crystal, space group, case, theory, remark, result
gas-phase reaction Ga(hfac) + H2O → Ga(OH) + Hhfac, -, hfac: hexafluoroacetylacetonato, ωB97M(2)//PBE0-D3(BJ), not checked against measurements, reaction enthalpy at 298 K 64.6 kJ/mol
RuSi, Pm-3m, "H trapped at a vacancy of Si, H next to 2 Ru and 2 Si, including the vacancy's formation, H taken from H2 gas, removed Si referred to the pure element", r2SCAN+rVV10 on rescaled r2SCAN geometries, not checked against measurements, solution energy (without zero-point energy) 1.01 eV; solution energy (with zero-point energy from r2SCAN) 1.04 eV
monoclinic HfO₂, -, "Ru-for-Hf substitution, lowest-energy configuration for each charge state", HSE06, the supercell may bias an open shell's anisotropy; not checked against measurements, "lowest principal value of the elastic dipole (positive if it expands the crystal) (charge -1, Fermi level at the valence band top) -6.1 eV; middle principal value of the elastic dipole (positive if it expands the crystal) (charge -1, Fermi level at the valence band top) -1.2 eV; highest principal value of the elastic dipole (positive if it expands the crystal) (charge -1, Fermi level at the valence band top) 3.4 eV"
Pd₂In₃, P3̄m1, "(101̄0)-oriented single crystal, current in the (101̄0) plane at 90° to [1̄21̄0], completely diffuse boundary scattering at the surfaces", r2SCAN + a Boltzmann size-effect model, not checked against measurements; its bulk resistivity comes from a calculation that missed its lab check, thin-film resistivity at 295 K (5 nm thick) 24.4 μΩ cm; thin-film resistivity at 295 K (10 nm thick) 18.9 μΩ cm; thin-film resistivity at 295 K (20 nm thick) 15.5 μΩ cm
InGaZnO₄ quenched into the amorphous state at 270 K ps⁻¹, -, "Zn atom (bonded to 4 O; 2.70 Å from the defect) at an O vacancy holding two H (charge +2; as one H on metal and a hydroxyl; the missing O was bonded to 2 In and 1 Ga; nearest metals Ga at 1.8 Å, In at 2.4 Å, Zn at 2.9 Å, In at 3.0 Å and In at 3.7 Å)", HSE06 on r2SCAN geometries, such values missed their lab check; a learned potential made the glass, quadrupole coupling C_Q of ⁶⁷Zn 25.0 MHz
"AlN (wurtzite), Sc content 25% of cation sites", -, "ε = +2% (biaxial), (0001) film, Al₃₆Sc₁₂N₄₈ SQS supercell, collective wurtzite-to-wurtzite inversion via the layered-hexagonal geometry", r²SCAN, -, spontaneous polarization (half the charge switched along c) 104.8 μC/cm²
Al(C2H5)2Cp adsorbed on Al-terminated Al3Ti(110), -, -, rev-vdW-DF2, this method missed its lab check on binding energies, harmonic free energy of adsorption at 10 Pa (200 °C) 0.33 eV; harmonic free energy of adsorption at 10 Pa (300 °C) 0.62 eV; harmonic free energy of adsorption at 10 Pa (400 °C) 0.91 eV
reaction Ru(Cp)* → Ru(cyclo[CCHCHCHCH])* + H* on Al-terminated RuAl(100), -, -, r2SCAN+rVV10//rev-vdW-DF2, the same calculation in rev-vdW-DF2 missed its lab check, activation barrier from the adsorbed reactant 2.35 eV
polar orthorhombic (Pca21) HfO2 with La on 6.25% of the cation sites and Mo on 3.12% of the cation sites, -, "stress-free, one quasi-random Hf29La2MoO64 cell, uniform polarization reversal through the tetragonal structure", r²SCAN, the same calculation in r2SCAN+rVV10 missed its lab check; real films switch at far lower fields, intrinsic coercive field from the path's steepest slope (forward) 10.9 MV/cm; intrinsic coercive field from the path's steepest slope (backward) 12.3 MV/cm
AlN(0001) with 3/4 ML NH₂ and 1/4 ML NH₃ on the top-layer Al atoms, -, "inhibitor layer of butylphosphonic acid (bound by BuPO3H2 → PC4H10O3* + H*), 1.00 nm² supercell", HSE06-D3(BJ)//r2SCAN+rVV10, r2SCAN+rVV10 missed its lab check on layers' densities and losses; the polar slab has an unscreened field; this layer may not form, saturation coverage (until sites run out or further molecules gain over 0.5 eV less than the first) 4.0 molecules per nm²
amorphous In-Ga-Zn-O (In:Ga:Zn = 10:1:1), -, "In atom (neighbours O at 2.04, 2.17, 2.26, 2.28 and 2.29 Å; nearest metal In at 2.99 Å; 2.83 Å from the defect) at an O vacancy holding one H (charge 0; as H on metal; the missing O was bonded to 4 In; nearest metals In at 1.9 Å, In at 2.3 Å, Zn at 2.6 Å, In at 2.8 Å and In at 2.9 Å)", r²SCAN, a learned potential made the glass; it may ionize in a larger cell; this form is never the stable one in HSE06, net s spin on the atom (in its PAW sphere) 0.046 electrons; net p spin on the atom (in its PAW sphere) 0.034 electrons; net d spin on the atom (in its PAW sphere) 0.011 electrons
gas-phase reaction V(SMe)4 → V(SMe)3 + SMe, -, -, a collision-limit estimate on ωB97M-V//PBE0-D3(BJ), "not checked against measurements; unsure, as CCSD(T) disagrees", log10 of an upper bound on the high-pressure rate constant in s⁻¹ (200 °C) -5.6; log10 of an upper bound on the high-pressure rate constant in s⁻¹ (300 °C) -1.2; log10 of an upper bound on the high-pressure rate constant in s⁻¹ (400 °C) 1.9
diamond cubic Si, Fd3̄m, "substitutional Re atom, charge state 0, S = 1/2, approximately D_2d symmetry", r2SCAN on HSE06 geometries, a mean over unlike nuclei or directions, net spin on all the Re atoms 0.78 electrons; net spin on all the Si atoms 0.22 electrons
Σ57 (871)[-111] symmetric tilt grain boundary in fcc Ir, -, -, r²SCAN, -, "radius of the largest interstitial hole, to the nearest nucleus 2.20 Å"
a Si dangling bond (backed by three C) with added F near the interface of SiO2 on 4H-SiC(11-20), -, 0.8 Å into the 4H-SiC from interface 1, HISS, one site in one model; a lower structure may be missing; the same calculation in HSE06 missed its lab check, transition level above valence band of 4H-SiC (+2/+1) 0.26 eV; transition level above valence band of 4H-SiC (+1/0) 0.83 eV
gas-phase ligand exchange Cu(Me-amd) + Zn(C2H5)2 → Cu(C2H5) + Zn(Me-amd)(C2H5), -, "Me-amd: N,N'-dimethylacetamidinate", PBE0-D3(BJ)//ωB97X-D3(BJ), not checked against measurements, reaction enthalpy at 298 K -35.8 kJ/mol